Within r²SCAN shifted to the HSE06 gap, Ag2InAlO4 (space group P-3m1) is found to have a refractive index at 589 nm (E ⊥ c) of 2.29 and a refractive index at 589 nm for light polarized along c of 2.20.
Within r²SCAN+rVV10 shifted to the HSE06 gap, RuHCl5 (space group C2/c) is found to have a refractive index along the b axis at 589 nm of 2.60, a refractive index n for 589 nm light polarised at 15° to the c axis of 2.64 and a refractive index n at 37° from [100] (λ = 589 nm) of 3.17.
InF2 (space group C2/c) was studied in r²SCAN shifted to the HSE06 gap, where its refractive index at 589 nm nearly parallel to a* equals 1.87, its refractive index along the b axis at 589 nm equals 1.89 and its refractive index n for 589 nm light polarised at 4° to the c axis equals 1.93.
C18H12O6Si (space group P-1) was studied in r²SCAN+rVV10 shifted to the HSE06 gap, where its refractive index n for 589 nm light polarised at 55° to the c axis equals 1.69, its n (λ = 589 nm, E at 11° to b) equals 1.88 and its refractive index n for 589 nm light polarised at 36° to the c axis equals 2.01.
Tl2Cu3RuF12 (space group C2/m) was studied in r²SCAN shifted to the HSE06 gap, where its refractive index n for 589 nm light polarised at 18° to the c axis equals 1.71, its refractive index along the b axis at 589 nm equals 1.74 and its refractive index n at 14° from [100] (λ = 589 nm) equals 1.75.
Within r²SCAN shifted to the HSE06 gap, La<sub>2</sub>H<sub>4</sub>Se (space group R-3m, no. 166) is found to have a refractive index at 589 nm (E ⊥ c) of 2.66 and a refractive index at 589 nm for light polarized along c of 2.60.
Within r²SCAN+rVV10 shifted to the HSE06 gap, CaLa<sub>2</sub>S<sub>4</sub> (space group Pnma, no. 62) is found to have a refractive index n<sub>a</sub> at 589 nm of 2.50, a refractive index along the b axis at 589 nm of 2.51 and a refractive index at 589 nm for light polarized along c of 2.46. In the lab, CaLa2S4 (I-43d) shows a refractive index of 2.6 (single crystal, long-wavelength electronic limit n_inf, extrapolated).
Within r²SCAN+rVV10 shifted to the HSE06 gap, C<sub>8</sub>H<sub>14</sub>N<sub>4</sub>O<sub>6</sub>P<sub>2</sub> (space group P-1, no. 2) is found to have a n (λ = 589 nm, E at 52° to b) of 1.57, a refractive index n for 589 nm light polarised at 28° to the c axis of 1.79 and a refractive index n at 39° from [100] (λ = 589 nm) of 1.89.